Simulation summary

Crystal  Space group  System  Functional  Remark  Result
α-germanium  -  substitutional carbon impurity complexed with a substitutional phosphorus impurity, spin magnetic moments of 0 and 1 μB in charge states +1 and 0, respectively  HISS  a lower electronic state was found; the pair isn't bound at some charges; one vibration describes it poorly; such barriers missed their lab check, and real ones can be far lower  classical barrier for hole capture at charge state 0 (configuration-coordinate diagram) 0.22 eV
cubic gallium arsenide  -  fluorine at the arsenic position, spin magnetic moments of 0 and 1 μB in charge states +2 and +1, respectively  HISS  one charge is never the lowest (negative U); such barriers missed their lab check, and real ones can be far lower  classical barrier for hole capture at charge state +1 (configuration-coordinate diagram) 0.07 eV; non-radiative hole-capture barrier by Marcus theory, starting from charge state +1 0.13 eV
zinc blende SiGe  -  gold at the silicon position, ordered alloy, total magnetic moment 2 μB for q = +1 and 1 μB for q = 0  HSE  the spin is unsure; a lower electronic state was found; from an extrapolated curve; such barriers missed their lab check, and real ones can be far lower  classical barrier for hole capture at charge state 0 (configuration-coordinate diagram) 0.01 eV
IGZO  P2/m, monoclinic  oxygen self-interstitial complexed with the oxygen self-interstitial, cation-ordered structure, total magnetic moment 1 μB for q = +1 and 0 μB for q = 0  DD-r2SCAN  one charge is never the lowest (negative U); the pair isn't bound at some charges; one vibration describes it poorly; the carrier changes its orbital on the way; from an extrapolated curve; such barriers missed their lab check, and real ones can be far lower  classical barrier for hole capture at charge state 0 (configuration-coordinate diagram) 0.00 eV
zinc-blende CdTe  F-43m  Au on Cd's site, net spin 1 μB at charge 0 and 0 μB at charge -1  r²SCAN  from an extrapolated curve; such barriers missed their lab check, and real ones can be far lower  classical barrier for hole capture at charge state -1 (configuration-coordinate diagram) 0.11 eV
diamond cubic silicon  Fd-3m, cubic  substitutional germanium impurity complexed with interstitial iron, spin magnetic moments of 3 and 2 μB in charge states +1 and 0, respectively  r²SCAN  the pair isn't bound at some charges; from an extrapolated curve; such barriers missed their lab check, and real ones can be far lower  classical electron trapping barrier from configuration-coordinate potential energy curves, defect charge +1 before capture 1.03 eV; classical barrier for hole capture at charge state 0 (configuration-coordinate diagram) 0.03 eV
α-quartz silica  P3_221, trigonal  carbon at the oxygen position complexed with a vacancy on the oxygen sublattice, spin magnetic moments of 2 and 1 μB in charge states 0 and -1, respectively  HISS  the spin is unsure; from an extrapolated curve; such barriers missed their lab check, and real ones can be far lower  classical electron trapping barrier from configuration-coordinate potential energy curves, defect charge 0 before capture 1.30 eV
wurtzite AlN  P63mc  Cr on Al's site, net spin 4 μB at charge -1 and 5 μB at charge -2  DD-r2SCAN  such barriers missed their lab check, and real ones can be far lower  classical electron trapping barrier from configuration-coordinate potential energy curves, defect charge -1 before capture 0.02 eV; Marcus barrier height for electron trapping at the defect with charge -1 0.01 eV
wurtzite GaN  P63mc  As on N's site next to interstitial N, net spin 1 μB at charge 0 and 0 μB at charge -1  HISS  the pair isn't bound at some charges; such barriers missed their lab check, and real ones can be far lower  classical electron trapping barrier from configuration-coordinate potential energy curves, defect charge 0 before capture 0.05 eV; Marcus barrier height for electron trapping at the defect with charge 0 0.02 eV
anatase (titanium dioxide)  -  vacancy on the titanium sublattice, total magnetic moment 2 μB for q = 0 and 1 μB for q = -1, metastable configuration at q = -1  r²SCAN  one charge is never the lowest (negative U); from an extrapolated curve; such barriers missed their lab check, and real ones can be far lower  classical electron trapping barrier from configuration-coordinate potential energy curves, defect charge 0 before capture 0.02 eV; Marcus barrier height for electron trapping at the defect with charge 0 0.01 eV
beta-Si3N4  P63/m  C on Si's site next to Ti on Si's site, net spin 1 μB at charge +1 and 0 μB at charge 0, in a metastable form at charge 0  HSE  from an extrapolated curve; such barriers missed their lab check, and real ones can be far lower  classical barrier for hole capture at charge state 0 (configuration-coordinate diagram) 0.02 eV
4H-SiC  P63mc  C on Si's site next to P on Si's site, on the quasi-cubic site of Si and the quasi-cubic site of Si, net spin 1 μB at charge 0 and 0 μB at charge -1  DD-r2SCAN  one charge is never the lowest (negative U); from an extrapolated curve; such barriers missed their lab check, and real ones can be far lower  classical barrier for hole capture at charge state -1 (configuration-coordinate diagram) 1.30 eV